Computed values

Formula & Space group & Case & Theory & Remark & Result \\
\hline
bixbyite indium(III) oxide & Ia-3 & N atom occupying an O lattice site (N(O)), charge 0, spin 1/2, about C1 symmetry, nucleus: In with 5 O at 2.14 to 2.27 Å and 1 N at 2.18 Å, 2.18 Å from the atom with the most spin & HSE & - & quadrupole coupling eQVzz/h of ¹¹⁵In -88.5 MHz; field-gradient asymmetry η 0.55; net spin on the atom (in its Voronoi cell) -0.006 electrons; net s spin on the atom (in its PAW sphere) -0.006 electrons; net p spin on the atom (in its PAW sphere) -0.006 electrons; net d spin on the atom (in its PAW sphere) 0.001 electrons \\
one Pt atom on free-standing monolayer 1T-ZrS2 with two S vacancies, one in each face and as close as they can be & - & - & r²SCAN+rVV10 & not checked against measurements; the empty opening is metastable; assumes that the spin changes freely; leaving the opening costs more & barrier to pass through the sheet from where it lands 1.17 eV \\
dissociation of gaseous Mo(C2H4)(CO) into Mo(C2H4) and CO & - & - & B2GP-PLYP-D3(BJ)//ωB97X-D3(BJ) & not checked against measurements; a ground state's spin is unsure & bond dissociation energy at 0 K 1.23 eV \\
gas-phase reaction Ru(CO)4(PH3) → Ru(CO)3(PH3) + CO & - & - & a collision-limit estimate on ωB97M(2)//PBE0-D3(BJ) & not checked against measurements & log10 of an upper bound on the high-pressure rate constant in s⁻¹ (200 °C) 2.5; log10 of an upper bound on the high-pressure rate constant in s⁻¹ (300 °C) 5.2; log10 of an upper bound on the high-pressure rate constant in s⁻¹ (400 °C) 7.1 \\
amorphous phase of In-Ga-Zn-O with 2:1:1 cation stoichiometry & - & O atom (neighbours Zn at 1.94 Å (which has 3 O), Zn at 1.96 Å (4 O), In at 2.16 Å (3 O), In at 2.17 Å (5 O); 2.89 Å from the defect) at an O vacancy holding one H (charge -1; as H on metal; the missing O was bonded to 3 In and 1 Zn; nearest metals Zn at 1.8 Å, In at 2.2 Å, In at 2.7 Å, In at 2.8 Å and In at 3.4 Å) & r²SCAN & such values missed their lab check; a learned potential made the glass; it may ionize in a larger cell; metals trap two of the electrons, and in HSE06 such forms are almost never as stable as charge +1 & quadrupole coupling C_Q of ¹⁷O 1.59 MHz; field-gradient asymmetry η 0.36 \\
molybdenum monocarbide & P-6m2 & interstitial Cu (Cu(i)) & r²SCAN & - & Bader charge of Cu -0.08 e; magnetic moment of Cu 0.0 μB; relaxation volume 13.6 Å³; shortest Cu-C distance 1.84 Å; shortest Cu-Mo distance 2.33 Å \\
a-SiO2 with 4.1 OH/nm² & - & etch step (*O)3SiF + H2O(g) → (*O)2SiF(OH) + *OH (H2O breaking the Si-O back bond), at a site where one Si atom starts bonded to F at 1.58, O at 1.60, O at 1.61, O at 1.64 Å, 1.45 nm² cell & transition-state theory on ωB97M-V//r²SCAN+rVV10 & r2SCAN+rVV10 missed its lab check on barriers; a higher saddle may lie on the way; one patch of a glass that a learned potential made; one site of one small amorphous model; the reference surface relaxed to a lower form; the surface is metastable, as it has a lower form & log10 of the rate of crossing the barrier in s⁻¹ (from the gas at 1 Torr, per free site, 25 °C) -11.7; log10 of the rate of crossing the barrier in s⁻¹ (from the gas at 1 Torr, per free site, 250 °C) -6.1; log10 of the rate of crossing the barrier in s⁻¹ (from the gas at 1 Torr, per free site, 600 °C) -3.1; log10 of the rate constant of crossing the barrier in s⁻¹ (from the adsorbed state, 25 °C) -10.4; log10 of the rate constant of crossing the barrier in s⁻¹ (from the adsorbed state, 250 °C) -0.8; log10 of the rate constant of crossing the barrier in s⁻¹ (from the adsorbed state, 600 °C) 4.2 \\
single S-for-W substitution in a freestanding 2H-WS2 monolayer strained in plane to εxx = εyy = +4% & - & - & HSE & a charge is only barely stable; such values missed their lab check & transition level above valence band (0/-1) 1.33 eV; transition level below conduction band (0/-1) 0.05 eV; transition level relative to the vacuum level (0/-1) -4.56 eV \\
amorphous Si28B6P4O75 (BPSG, 3 B : 2 P : 14 Si) & - & reaction B-O + H2O → B-OH + H-O of one molecule with one B-O bond, at one 1.37 Å bond picked for a low transition state, with the attacked B bonded to 3 O, and the leaving O to 1 B and 1 Si at an angle of 123° to the bond & r²SCAN+rVV10 & the glass is a bond-switching model & zero-point correction to the energy of the molecule beside the bond before it reacts (relative to the free gas and the empty glass) 0.12 eV; zero-point correction to the transition-state energy (relative to the free gas and the empty glass) 0.00 eV \\
gas-phase dissociative electron attachment e⁻ + aniline → C6H6N⁻ (SMILES [NH]c1ccccc1) + H & - & - & r²SCAN-D4//ωB97X-D3(BJ) & not checked against measurements & thermochemical threshold energy at 0 K 2.20 eV \\
nitrogen at the Σ3 (111)[1-10] symmetric tilt grain boundary in fcc rhodium & - & one solute atom per 0.75 nm² & r²SCAN & this method missed its lab check & segregation energy from an interstitial site in bulk Rh (negative if bound) (most stable site) 0.00 eV \\
Ni3Sn & P63/mmc & - & GGA-PBEsol & not checked against measurements & Fermi surface area summed over both spins 24.3 Å⁻²; mean Fermi velocity 4.14 ×10⁵ m/s; density of states at the Fermi level 0.530 states/(eV atom) \\
OH-terminated Cu2O(100) (5.6 bridging groups per nm², a model for native Cu oxide) relative to OH-terminated amorphous SiO2 (4.1 groups per nm²) & - & initial uptake of bis(cyclopentadienyl)dihydridomolybdenum with no inhibitor, precursor at 10 Pa & transition-state theory on rev-vdW-DF2//r²SCAN+rVV10 (no better than guessing on published processes) & this method missed its lab check on sticking probabilities; first steps on ideal surfaces, not a film's selectivity; one patch of a glass that a learned potential made; the limits are for a further step that takes 1 s or no time; the slab has a lower form; this approach missed its lab check on selectivity; uptake on SiO2 may be too high; uptake on oxidised Cu may be too low & lower limit of log10 of the uptake rate on oxidised Cu over that on SiO2 (150 °C) -10.9; lower limit of log10 of the uptake rate on oxidised Cu over that on SiO2 (250 °C) -8.9; lower limit of log10 of the uptake rate on oxidised Cu over that on SiO2 (350 °C) -6.6; upper limit of log10 of the uptake rate on oxidised Cu over that on SiO2 (150 °C) -7.9; upper limit of log10 of the uptake rate on oxidised Cu over that on SiO2 (250 °C) -6.5; upper limit of log10 of the uptake rate on oxidised Cu over that on SiO2 (350 °C) -5.5 \\
bare platinum(111) & - & reaction Ru(tmm)(CO)3 → Ru(tmm)(CO)2* + CO* (Ru(tmm)(CO)3 = tricarbonyl(trimethylenemethane)ruthenium), 1.07 nm² cell & RPBE//r²SCAN+rVV10 & not checked against measurements; its electronic state is in doubt & reaction energy (from the separated reactants to the adsorbed products, with the surface annealed) -1.19 eV \\
bare, unpassivated (110) NiAl & - & F atom (in F3S; bonded to S; one of 3 alike) of reacted SF6 (split into F3S (on Ni) and 3 × F (on Al)), coverage 1.08 per nm² & r²SCAN ΔSCF on r²SCAN+rVV10 geometries & its lab check passed, but had no case like this; other products may be lower & core-level F 1s binding energy (from the Fermi level, calibrated to one measured line) 686.30 eV \\
reaction [Cu(H2O)6]²⁺ + C2H2N3⁻ ⇌ [Cu(C2H2N3)(H2O)4]⁺ + 2 H2O in aqueous solution & - & ligand, in any protonation state: 1,2,3-triazole & ωB97M-V/SMD//B3LYP-D4 with no outer waters & this method missed its lab check; the method's mean absolute error on like measurements is 8.1 log units & log10 of the binding constant at 25 °C 13.5; standard Gibbs energy of reaction at 25 °C -77.1 kJ/mol \\
amorphous phase of In-Ga-Zn-O with 2:2:1 cation stoichiometry & - & O atom (bonded to 2 In and 1 Ga; to 1 In and 2 Ga without the defect; 1.82 Å from the defect) at interstitial H (charge -1; as a hydroxyl; nearest metals Zn at 2.6 Å, In at 2.7 Å, In at 2.8 Å, In at 3.0 Å and Ga at 3.2 Å) & LAK on r²SCAN geometries & such values missed their lab check; a learned potential made the glass; metals trap two of the electrons, and in HSE06 such forms are almost never as stable as charge +1; includes a lasting rearrangement of the glass & quadrupole coupling C_Q of ¹⁷O -1.80 MHz \\
(111) face of bare silver & - & ordered monolayer of the carboxylic acid C5H10O2 (R-COOH → RCOO* + ½ H2, R = butyl) & optB88-vdW on rev-vdW-DF2 geometries & not checked against measurements; a small difference, which magnifies errors & reaction energy per added molecule (on going from 3.97 to 4.63 per nm², negative if favourable) -0.2 eV; reaction energy per added molecule (on going from 4.63 to 5.56 per nm², negative if favourable) -1.3 eV \\
gas-phase electron-impact dissociative ionization Al(CF3)Cl + e⁻ → CF3⁺ + AlCl + 2e⁻ & - & - & ωB97M-V//ωB97X-D3(BJ) & not checked against measurements & thermochemical threshold energy at 0 K 10.09 eV \\
clean (001) face of TiSi2 in the C54 structure & - & reacted SiCl4 (split into Cl3Si (on Si and Ti) and Cl (on Ti)), coverage 0.64 per nm² & r²SCAN on r²SCAN+rVV10 geometries & the thin slab distorts; the surface is metastable, as it has a lower form; other products may be lower & work function with the adsorbate 4.21 eV \\
carbon & Fd-3m & interstitial Ni (Ni(i)), neutral, 1e20 defects/cm³ & HSE06 (partly with r²SCAN force constants) + T-matrix and Boltzmann transport & the same calculation in r2SCAN missed its lab check; from a small supercell, whose images affect the defect strongly; rough, as an atom is too loosely held to be harmonic & reduction of the lattice thermal conductivity at 300 K 84 %; added thermal resistivity at 300 K 2.0 m K/kW \\
4H-silicon carbide & P63mc & interstitial B (B(i)), 4H polytype, charge +2, spin 1/2, about C3v symmetry, nucleus: B with 3 C at 1.66 to 1.67 Å and 3 Si at 2.15 Å, part of the defect and with the most spin & DD-PBE0 on HSE06 geometries & - & isotropic ¹¹B hyperfine coupling a 237 MHz; axial ¹¹B hyperfine coupling b (A∥ = a + 2b) 27.9 MHz; quadrupole coupling eQVzz/h of ¹¹B -0.41 MHz; net spin on the atom (in its Voronoi cell) 0.415 electrons \\
dissociation of CH3OH* into CH2OH* and H* on Si-terminated hexagonal MoSi2(10-11) & - & - & RPBE//rev-vdW-DF2 & not checked against measurements; the surface itself rearranges & reaction energy (each species adsorbed separately) 0.03 eV \\
amorphous In-Zn-O with In:Zn = 2:1 & - & O atom (bonded to 4 In; 3.71 Å from the defect) at interstitial H (charge +1; as a hydroxyl; nearest metals In at 2.4 Å, In at 2.7 Å, In at 2.8 Å, In at 2.9 Å and In at 3.3 Å) & r²SCAN & such values missed their lab check; a learned potential made the glass & quadrupole coupling C_Q of ¹⁷O -2.87 MHz; field-gradient asymmetry η 0.27 \\